Computed values

- ZnCd3SSe2Te [P1]: PBEsol (remark: doubtful) direction-averaged optical dielectric constant 8.008, long-wavelength refractive index n$_{∞}$ averaged over polarisation directions 2.830
- rhombohedral EuIrGe$_{2}$ [R$\bar{3}$m]: PBEsol bulk modulus B 99 GPa
- rhombohedral cesium trifluoride [R$\bar{3}$m]: TASK (remark: doubtful) CBM effective mass 1.59 m0
- monoclinic CsVCl$_{6}$ [C2/m]: N12-SX theoretical E$_{g}$ 1.92 eV
- Sn6S5Se [P-3m1]: HSE06 E$_{f}$ -0.36 eV/atom
- Si3Ge2Sn [I-4m2]: r2SCAN volume 23.1 Å^3/atom
- BaSrPd2Zn2 [P-3m1]: r2SCAN+SOC E$_{f}$ -0.56 eV/atom
- rhombohedral Mo$_{2}$Si$_{3}$C$_{5}$ [R3m], -0.5% axial strain in the [0001] direction: r2SCAN (remark: without LO-TO splitting) highest optical phonon frequency at Γ 805 1/cm